Calculated properties

- a-InGaZnO (In:Ga:Zn = 3:2:1), In atom (bonded to 6 O; 3.31 Å from the defect) at interstitial H (charge -1; as H on metal; nearest metals In at 1.8 Å, In at 1.9 Å, Zn at 3.0 Å, In at 3.2 Å and Ga at 3.2 Å): r2SCAN (remark: such values missed their lab check, which had only other elements; a learned potential made the glass; usually not the lowest form at this charge; includes a lasting rearrangement of the glass; the sign means little, as η is near 1) C_Q(¹¹⁵In) -299 MHz, quadrupolar asymmetry 0.91
- gaseous Y(iPr)Cl2, name: dichloro(isopropyl)yttrium: CCSD(T)//ωB97X-D3(BJ) (remark: not checked against measurements) vertical IP 8.50 eV, IE_ad 7.68 eV, vertical EA 0.87 eV, adiabatic EA 1.11 eV, negative-ion vertical detachment energy 1.26 eV
- reaction Ni(CH2CHCH2)(Cp)* → Ni(cyclo[CCHCHCHCH])(CH2CHCH2)* + H* on Ni/Si-terminated NiSi(111) precovered with 5.2 Cl per nm², A = 1.16 nm²: rev-vdW-DF2 (remark: this method missed its lab check on clean surfaces' barriers; the layer rearranges into a higher form than its reference, and a lower one may exist; the search may have missed a lower arrangement of the layer; it binds differently on the clean surface) change in transition-state energy from the clean surface, with both energies relative to the gas 1.25 eV
- uncovered GaN(10-10), band of the antisymmetric deformation of CH3 bonded to N (mixed with the umbrella of CH3 bonded to N; the lower in wavenumber of 2 such; 2 modes per cell) at the reacting site after the step SiMe3(NMe2) → SiMe3* + NMe2*, simulation cell of 1.0 nm²: PBEsol (remark: not checked against measurements; the product may have lower forms; rough, from few k-points) in-plane infrared intensity I_x + I_y per cell 18 km/mol
- a shorted capacitor of wurtzite Al0.67Sc0.33N (0001) on Ti-ended TiN(111) and under W(110), 8 cation planes thick, ordered alloy with zigzag chains of the rarer cation, rock-salt TiN and bcc W strained to fit the film, abrupt single-domain model, polarized away from the top interface, planes counted from the interface that the polarization points away from: r²SCAN+rVV10 (remark: not checked against measurements; the bottom electrode is strained by up to 5.6%) out-of-plane polar off-centering of cations relative to anions in cation plane 7 0.52 Å, out-of-plane polar off-centering of cations relative to anions in cation plane 8 0.56 Å
- bare wurtzite ZnO(10-10), surface Zn atom (bonded to 3 O, and to O of the adsorbate; level with the adsorbate-free surface's top heavy atom) beside the adsorbed product of the step MeOH → OMe* + H* (MeOH dissociates at a bond to H), coverage 0.75 per nm²: HSE06 ΔSCF on r²SCAN+rVV10 geometries (remark: its calibration, in a metal, may not carry over; the product may have lower forms) BE(Zn 2p3/2) relative to E_vac of the surface prior to adsorption (single-line experimental calibration) 1026.80 eV
- V_O near the amorphous-Al2O3/SnO(001) interface, layer: amorphous Al2O3, distance from interface 2: 2.6 Å, bonded atoms: 3 Al: HSE06+D3(BJ) (remark: one site in one model; a lower structure may be missing; this method missed its lab check; includes rebonding) ΔQ (+2/0) 10.8 amu^½ Å
- aqueous cleavage of the Ga-O bond of Ga(OH)2(H2O)-OSn(OH)3 (a cluster model of an oxide of In, Ga, Zn or Sn, such as IGZO or ITO) by HF2⁻, extra explicit waters: 3, etchant: 1 M, path: new group binds to the metal first: ωB97M-V/C-PCM//B3LYP-D4 (remark: this method missed its lab check; the change with temperature is unreliable; the metal has fewer neighbors than in many solids, so may react far more easily than its film; the metal may hold too few waters; ωB97M-V's barriers on metals are below measured ones; forms with a further bridge, which can be much lower, were left out) per-bond log10 TST rate (rate in s⁻¹) for 1 M etchant at T = 80 °C 7.1
- a-InGaZnO (In:Ga:Zn = 2:1:3), Zn atom (bonded to 4 O; 2.52 Å from the defect) at an O vacancy holding one H (charge +1; as H on metal; the missing O was bonded to 2 In and 2 Zn; nearest metals Zn at 2.0 Å, In at 2.1 Å, In at 2.4 Å, Zn at 2.5 Å and Zn at 3.5 Å): r2SCAN (remark: not checked against measurements; a learned potential made the glass; without the cell's charged background, about 0.2 eV higher per unit of positive charge; with the core hole its sign may differ) initial-state chemical shift of the Zn 1s binding energy from its mean in the defect-free film 0.30 eV, initial-state chemical shift of the Zn 1s XPS binding energy from the same atom's defect-free value 0.43 eV
- CH3O adsorbed on Rh(111) precovered with 11.9 F per nm², 1.01 nm² cell: rev-vdW-DF2 (remark: this method missed its lab check on clean surfaces) ΔE_f (vs. CH4(g), H2O(g), H2(g)) 0.97 eV, ΔΔE_ads vs. clean surface (positive = weaker binding) 0.13 eV
- O2 adsorbed on α-quartz SiO2(0001) with 9.7 F per nm², coverage 0.70 per nm², intact: r²SCAN+rVV10 (remark: not checked against measurements) adsorption energy E_ads (negative = exothermic) -0.13 eV
- clean Ru(0001), band of the antisymmetric Ru-N stretch of NH2 bonded to two Ru (2 modes per cell) at the reacting site after the step N2H4 → NH2* + NH2* (N2H4 dissociates at its N-N bond), simulation cell of 1.0 nm²: r²SCAN+rVV10 (remark: not checked against measurements; the product may have lower forms) IR intensity per cell from the dynamic dipole normal to the surface 0.0 km/mol
- β-Ga2O3 (C2/m), Ca on Ga's site next to In on Ga's site, charge 0, spin 1/2, on the Ga site with 6 O at a mean 2.00 Å and the Ga site with 6 O at a mean 2.00 Å, about C1 symmetry, nucleus: In with 6 O at 2.08 to 2.21 Å, part of the defect, 5.03 Å from the atom with the most spin: PBEsol on HSE06 geometries (remark: the isotropic part lacks core polarization) isotropic hyperfine coupling constant a_iso for ¹¹⁵In -6.00 MHz, b(¹¹⁵In) (A∥ = a + 2b) 0.28 MHz
- Ge at the metal/ceramic-type coincidence boundary joining Cu(111) to the Si-terminated (111) face of 3C-SiC, 0.72 nm² of interface per solute atom, surface cell ratio 13:9, relative rotation 13.9°, residual SiC strain -1.4% / -1.4%: r2SCAN (remark: this method missed its lab check; an idealized interface, with no sites tried inside the SiC; the conductor would break within itself first; includes a transfer of charge that parted faces wouldn't have) Δ(2γ_int) per solute atom in the Rice-Wang model, solute on the SiC fracture surface (negative = embrittling) -1.01 eV, ΔW_sep (solute on the SiC fracture surface) -0.22 J/m2
- hydrolytic cleavage of the zinc–selenium bond of the ZnSe model compound Zn(OH)(H2O)2-SeH by H3O⁺ in aqueous acid, reactants plus 3 explicit H2O, etchant conc. 1 M, hydrolysis route: ωB97M-V/C-PCM//B3LYP-D4 (remark: this method missed its lab check; includes the metal's uptake of water; the metal may hold too few waters) ΔG_RC relative to isolated reactants (T = 25 °C) -55.2 kJ/mol, activation free energy ΔG‡ for breaking the Zn-Se bond at 25 °C (referenced to infinitely separated reactants) -4.4 kJ/mol, product-complex free energy at 25 °C, referenced to the free reactants -24.7 kJ/mol
- amorphous ternary oxide containing indium and gallium in a mole ratio of 3 to 1, O atom (bonded to 3 In; 2.84 Å from the defect) at interstitial H (charge -1; as H on metal; nearest metals In at 1.8 Å, In at 1.9 Å, In at 2.9 Å, In at 3.2 Å and In at 3.3 Å): HSE06 on r²SCAN geometries (remark: such values missed their lab check; a learned potential made the glass; usually not the lowest form at this charge) ¹⁷O NMR quadrupolar coupling parameter C_Q 6.86 MHz
- amorphous In-Ga-Zn oxide (In:Ga:Zn = 2:1:2), Zn atom (neighbours O at 1.89, 2.04 and 2.08 Å; H at 1.64 Å; nearest metal In at 2.79 Å; 1.64 Å from the defect) at interstitial H (charge -1; as H on metal; nearest metals Zn at 1.6 Å, In at 2.1 Å, In at 2.6 Å, In at 3.0 Å and In at 3.4 Å): r2SCAN (remark: such values missed their lab check; a learned potential made the glass; usually not the lowest form at this charge) ⁶⁷Zn C_Q -21.0 MHz, quadrupolar asymmetry 0.50
- clean monoclinic ZrO2(001), ordered monolayer of C6H6O (R-OH → RO* + H*, R = phenyl, H* on a surface anion), coverage 3.73 molecules nm⁻², 1 per surface cell: r²SCAN+rVV10 on rev-vdW-DF2 geometries (remark: not checked against measurements; the surface may rebuild to a lower form) per-molecule reaction energy ΔE_r (from the uncoated surface and gaseous reactant, ΔE_r < 0 favorable) -2.31 eV
- amorphous ternary oxide containing indium and gallium in a mole ratio of 1 to 2, In atom (bonded to 5 O; to 6 O without the defect; 3.50 Å from the defect) at an O vacancy (charge +2; the missing O was bonded to 1 In and 2 Ga; nearest metals Ga at 2.1 Å, Ga at 2.4 Å, Ga at 2.8 Å, In at 3.2 Å and Ga at 3.4 Å): r2SCAN (remark: such values missed their lab check, which had only other elements; a learned potential made the glass; includes a lasting rearrangement of the glass) C_Q(¹¹⁵In) 137 MHz, quadrupolar asymmetry 0.21
- the aqueous equilibrium [Hf(C4H4O6)(H2O)6]²⁺ ⇌ [Hf(C4H3O6)(H2O)5]⁺ + H2O + H⁺, ligand, in any protonation state: L-tartrate: ωB97M-V/SMD//B3LYP-D4 with 12 explicit outer waters (remark: this method missed its lab check; the method's mean absolute error on like measurements is 1.6 log units) acidity constant pK_a at 25 °C -2.7, standard reaction Gibbs energy at 25 °C -15.2 kJ/mol
- amorphous ternary oxide containing gallium and zinc in a mole ratio of 2 to 1, O atom (bonded to 2 Ga and 2 Zn; 3.87 Å from the defect) at interstitial H (charge +1; as a hydroxyl; nearest metals Ga at 2.3 Å, Ga at 2.6 Å, Ga at 2.7 Å, Ga at 3.1 Å and Ga at 3.3 Å): LAK on r²SCAN geometries (remark: such values missed their lab check; a learned potential made the glass; includes a lasting rearrangement of the glass) ¹⁷O NMR quadrupolar coupling parameter C_Q 3.29 MHz
- amorphous In-Ga-Zn oxide (In:Ga:Zn = 1:4:1), Zn atom (neighbours O at 1.91, 2.18, 2.34 and 2.38 Å; H at 1.72 Å; nearest metal Ga at 2.97 Å; 1.72 Å from the defect) at an O vacancy holding one H (charge -1; as H on metal; the missing O was bonded to 1 In, 1 Ga and 1 Zn; nearest metals Zn at 2.2 Å, Ga at 2.2 Å, In at 2.5 Å, Ga at 2.8 Å and Zn at 3.1 Å): r2SCAN (remark: not checked against measurements; a learned potential made the glass; it may ionize in a larger cell; metals trap two of the electrons, and in HSE06 such forms are almost never as stable as charge +1; without the cell's charged background, about 0.2 eV higher per unit of positive charge; with the core hole its sign may differ) initial-state chemical shift of the Zn 1s binding energy from its mean in the defect-free film 0.89 eV, initial-state chemical shift of the Zn 1s XPS binding energy from the same atom's defect-free value 0.40 eV
- hexagonal boron nitride, substitutional Mg impurity at the B site (MgB), at the measured lattice, charge 0, spin 1/2, about C1 symmetry, nucleus: Mg with 4 N at 1.90 to 2.17 Å, part of the defect, 1.99 Å from the atom with the most spin: HSE06 (remark: the isotropic part lacks core polarization) ²⁵Mg Fermi contact term a_iso 8.66 MHz, ²⁵Mg axial hyperfine parameter b (A∥ = a + 2b) -0.86 MHz
- first transition state in the aqueous cleavage of the Si-Si bond of Si(OH)3-SiH2CH3 (a cluster model of carbon-doped silicon) by water, 3 further explicit waters, in pure water, associative path; at this point: Si-O forms and 3 H transfers: ωB97M-V/SMD//B3LYP-D4 Wiberg bond index (WBI) for the Si-Si bond to the departing group 0.80, intrinsic atomic orbital partial charge on the central silicon atom 1.55 e, leaving Si atom charge (IAO) 0.42 e, Si-O Wiberg bond order (forming bond) 0.53